a search for surface states (r2SCAN) run on SiTe₃O₈ (Ia3̄) (remark: a learned potential puts a cut that couldn't be used 0.29 J/m² lower) finished: computed semilocal surface band gap = 1.77 eV
a search for surface states (r2SCAN) run on Cu₂BeSiSe₄ (I4̄) (remark: a learned potential puts a cut that couldn't be used 0.06 J/m² lower) finished: computed semilocal surface band gap = 0.10 eV
a search for surface states (r2SCAN+rVV10) run on MgBe4Se2S3 (Cmc21) (remark: may differ on a face or cut of like energy) finished: computed semilocal surface band gap = 3.62 eV
a search for surface states (r2SCAN) run on CaSiAs2 (I-42d) finished: computed semilocal surface band gap = 0.82 eV